single Ti atom on S-deficient freestanding monolayer 1T-HfS2, with a closest pair of S atoms removed from the top and bottom surfaces by rev-vdW-DF2 on r²SCAN+rVV10 geometries (remark: the same calculation in r2SCAN+rVV10 missed its lab check; the highest hop lies on one face, not in the crossing) -> transition-state energy for penetration relative to the free atom -3.15 eV, energy at the top of the pass-through path measured from the adatom state on the pristine monolayer 1.55 eV
amorphous InGaZnO4, O atom (bonded to 2 Ga and 2 Zn; 3.25 Å from the defect) at interstitial H (charge -1; as a hydroxyl; nearest metals Ga at 2.3 Å, Ga at 2.4 Å, Ga at 2.7 Å, Zn at 2.7 Å and Zn at 2.7 Å) by r2SCAN (remark: not checked against measurements; a learned potential made the glass; the structure isn't a minimum in HSE06; it may ionize in a larger cell; metals trap two of the electrons, and in HSE06 such forms are almost never as stable as charge +1; includes a lasting rearrangement of the glass; without the cell's charged background, about 0.2 eV higher per unit of positive charge; with the core hole its sign may differ) -> initial-state O 1s core-level binding energy shift relative to the O average in the defect-free film -0.10 eV, initial-state ΔBE(O 1s) vs. the same atom without the defect -0.35 eV